DFT results

- interfacial O-vacancy–NH complex at the monoclinic HfO2(001)/amorphous SiO2 interface, within monoclinic HfO2, 0.7 Å away from interface no. 1: HSE06 (remark: one site in one model; a metastable level; the passivant doesn't stay bonded at the defect; this method missed its lab check) defect level (-1/-2) measured from the valence band edge of monoclinic HfO2 4.56 eV